First-principles data

1. Sc3Ni3Zn [Cmcm]: DFT (r2SCAN) density 5.61 g/cm³, energy above competing phases 23 meV/atom, cohesive energy 4.38 eV/atom, states at Fermi level 0.56 per eV per atom
2. sodium palladium sulfide (Na2PdS2) [Cmc2_1], (011) slab: r2SCAN+rVV10 (remark: may be polar) surface energy 0.7 J/m2
3. rubidium gold antimonide (Rb2Au3Sb4) [Fmmm]: DFT (r2SCAN) volume 33 Å³/atom
4. Cd3Te2S(11-20) slab [P3m1]: r2SCAN+rVV10 surface energy 0.3 J/m2
5. Y2Zr3Si4 [P21/c]: DFT (r2SCAN) net magnetic moment 0.0 μB/atom
6. calcium palladium germanide (Ca3Pd4Ge4) [Immm]: DFT (r2SCAN) ratio of the second-greatest to the greatest of the three principal plasma energies 0.83, share of sunlight that a flat surface absorbs 46 %, transmittance of daylight through a film 200 nm thick 0.00 %, plasmonic quality −ε1/ε2 at 555 nm 0.00, reflectance at 555 nm 47 %, contrast of the reflectance between polarisations at 555 nm 7 points
7. copper hafnium telluride (Cu4HfTe4) [I-42m], gap: HSE06, wavelength: 800, thickness: 500: r2SCAN with independent particles and HSE06's gap, where absorption reaches 1 per μm (remark: by direct transitions alone, 0.25 eV above the indirect gap) photon energy at which absorption reaches 1 per μm 2.28 eV
8. Y-Pt-Ga compound YPtGa [Pnma]: the Boltzmann equation for a metal (r2SCAN, scaled by Ziman's formula, with PBEsol's spin-orbit correction) phonon-limited resistivity at 77 K by Ziman's formula in r2SCAN, with any correction for spin-orbit coupling 8.33 μΩ cm
9. Pb2YSbO6 [C2/c]: hybrid DFT (HSE06) calculated least direct gap 3.92 eV
10. lithium aluminum niobium oxide (LiAl2NbO6) [R3]: DFT (r2SCAN) density 4.37 g/cm³, energy above competing phases 72 meV/atom, cohesive energy 6.21 eV/atom
11. tantalum chromium carbide (Ta2Cr2C3) [C2/m]: DFT (r2SCAN) width of the hyperbolic range of photon energy 0.00 eV, chroma C* 4, lightness L* 76.9, redness a* 1, yellowness b* 4, least plasma energy over polarisations 1.85 eV
12. scandium hafnium silicide (ScHf3Si4) [Pm]: DFT (r2SCAN) bulk modulus 145 GPa
13. cubic CaZrF6 [Fm-3m]: a model fitted to full electron-phonon transport (PBEsol, on bands fitted to HSE06's, with spin-orbit coupling) best power factor with holes, as a mean over directions, by a model fitted to full matrix elements 2.8 μW/(cm K²)
14. Bi2Se3 [C2/m]: hybrid DFT (HSE06) calculated least direct gap 0.89 eV; vs expt.: Bi2Se3 (tetradymite, R-3m): band gap 0.27 eV (298 K)
15. europium bromide (EuBr2) [Pnnm]: DFT (r2SCAN) volume 37 Å³/atom
16. nickel phosphide (Ni3P) [I-4]: DFT (r2SCAN) spin polarisation of the current, negative for the minority spin 0.00 %, lowest plasma frequency of any direction 2.04 eV, highest plasma frequency of any direction 3.49 eV, resistivity times mean free path 17.4 10⁻¹⁶ Ω m², resistivity times mean free path, along the best axis 10.2 10⁻¹⁶ Ω m², resistivity times mean free path, along the worst axis 26.9 10⁻¹⁶ Ω m²
17. TaNb3 [Fm-3m]: DFT (r2SCAN) root-mean-square Fermi velocity 6.30 10⁵ m/s, plasma frequency along a 8.83 eV, plasma frequency along b 8.83 eV, plasma frequency along c 8.83 eV
18. half-Heusler ScNiBi [F-43m]: AMSET without the carriers' screening of phonons (r2SCAN's bands fitted to HSE06's, with spin-orbit coupling) share of polar phonons in the pure crystal's scattering of electrons at 300 K 96 %, ratio of the best axis's peak power factor with electrons at 300 K by AMSET to the worst axis's at that doping 1.0, peak power factor with electrons at 300 K by AMSET along the best axis 69.7 μW/(cm K²), conductivity with 10¹⁹ electrons per cm³ at 300 K by AMSET 197 S/cm, mobility with 10¹⁹ electrons per cm³ at 300 K by AMSET 120 cm²/(V s)
19. Al2Ge2O7 [P21/c]: DFT (r2SCAN) calculated band gap 4.3 eV
20. chalcopyrite-type BeSiP2: PBEsol, with the gap widened to HSE06's electronic permittivity with the gap widened to HSE06's 8.4, static permittivity with the gap widened to HSE06's 9.6
21. rubidium titanium vanadium oxide (Rb2TiV2O8) [P4bm]: r2SCAN, on the structure from r2SCAN, of the electrons alone, at long wavelengths refractive index in r2SCAN 1.786, birefringence in r2SCAN 0.207
22. hafnium molybdenum antimonide (HfMoSb4) [Cm]: DFT (r2SCAN) shear modulus 68 GPa, Young's modulus 164 GPa
23. Cu7Ag3 [P4/mmm]: r2SCAN+rVV10 formation energy 0.1 eV/atom
24. ZnIn2GeN4 [I-42m]: Boltzmann equation in r2SCAN share of the lattice thermal conductivity that is tunnelling between modes at 300 K by the Boltzmann equation in r2SCAN 0.37 %, ratio of the best direction's lattice thermal conductivity to the worst's at 300 K by the Boltzmann equation in r2SCAN 1.00, lattice thermal conductivity in its worst direction at 300 K by the Boltzmann equation in r2SCAN 38.90 W/(m K), mean width of the phonons, as a share of their frequency, at 300 K by the Boltzmann equation in r2SCAN 0.76 %, mean lattice thermal conductivity at 300 K by the Boltzmann equation in r2SCAN 38.91 W/(m K), mean lattice thermal conductivity in r2SCAN at 300 K in grains of 20 nm 6.27 W/(m K)
25. wurtzite-stannite Li2CdGeS4, temperature: 300, bands: hse06, carriers: holes, doping: 19: perturbation theory (r2SCAN) electronic permittivity, as AMSET was given it 4.5
26. CaAlSiH [P3m1]: an independent-particle absorption spectrum (r2SCAN+rVV10, shifted to HSE06's gap) calculated height of the onset of absorption above the band gap 0.83 eV, birefringence at 589 nm 0.484, refractive index at 589 nm 4.49
27. iridium hafnium silicide (Ir2HfSi) [Pnma]: DFT (r2SCAN) phonon-limited resistivity at 300 K 80 μΩ cm
28. BiInTeO6 [P312]: DFT (r2SCAN) density 7.31 g/cm³, energy above competing phases 29 meV/atom, cohesive energy 4.06 eV/atom
29. indium niobium oxide (InNbO4) [P2/c]: r2SCAN, without spin-orbit coupling, over all directions mean electron effective mass 1.61 m_e
30. LiCrVO4 [Imma]: r2SCAN+U shear modulus 68 GPa, Young's modulus 174 GPa
31. Th5GeAs4 [Immm]: DFT (r2SCAN) net magnetic moment 0.0 μB/atom
32. TiO2 [P21/m]: DFT (r2SCAN) density 4.53 g/cm³, energy above competing phases 65 meV/atom, cohesive energy 6.72 eV/atom; vs expt.: TiO2 (orthorhombic): density 4170 kg/m³ (293 K); TiO2 (phase not stated): cohesive energy 436 kcal/mol (298 K)